Calculated properties

Within PBEsol, substitutional fluorine on the oxygen site (FO) (site 1 of 7) in monoclinic Al2Ti2GeO9 (C2/m) (1 in every 18 substituted) is found to have a substitution energy of 0.49 eV.
Within PBEsol, substitutional iron on the nickel site (FeNi) (site 1 of 2) in tetragonal Ni3AgAl4 (P4/mmm) (1 in every 12 substituted) is found to have a substitution energy of 0.51 eV.
Cl substituting for S in Hf3SSe3Te2 (P3m1) (1 in 4) was studied in optB88-vdW, where its substitution energy equals 0.28 eV.
Within r2SCAN, substitutional selenium on the sulfur site (SeS) (6-fold site) in orthorhombic BaHfS3 (Cmmm) (1 in every 18 substituted) is found to have a substitution energy of 0.48 eV.
Within HSE06, Bi substituting for Cd (next to 1 Se and 3 Te) in Cd2SeTe (P3m1) (1 in 16) (remark: doubtful: it includes the strain energy of another functional's geometry) is found to have a substitution energy of 2.52 eV.
Substitutional silicon on the arsenic site (SiAs) in hexagonal CeNiAs (P-6m2) (1 in every 8 substituted) was studied in PBEsol, where its substitution energy equals 0.77 eV.
Within r2SCAN, substitutional magnesium on the copper site (MgCu) in trigonal LaCuCdAs2 (P3m1) (1 in every 6 substituted) is found to have a substitution energy of -0.72 eV.
Substitutional niobium on the hafnium site (NbHf) (site 1 of 2) in rhombohedral Hf4Zr2C5 (R-3m) (1 in every 12 substituted) was studied in SCAN+rVV10 (remark: doubtful: it includes the strain energy of another functional's geometry), where its substitution energy equals 0.37 eV.
Within PET-MAD-S 1.6 (machine-learned potential), substitutional iridium on the yttrium site (IrY) in triclinic Y2C3N6 (P-1) (1 in every 6 substituted) is found to have a substitution energy of 8.79 eV.
Within PBEsol, substitutional cadmium on the platinum site (CdPt) in fluorite-type PtSn2 (1 in every 8 substituted) (remark: doubtful) is found to have a substitution energy of 2.17 eV.
Substitutional tin on the tantalum site (SnTa) in tetragonal TaNi6Zn (P4/mmm) (1 in every 4 substituted) was studied in r2SCAN, where its substitution energy equals 1.27 eV.
Within PET-OMat-S (machine-learned potential), Mn substituting for Si in orthorhombic MgSiN2 (Pna21) (1 in 8) is found to have a substitution energy of 3.76 eV.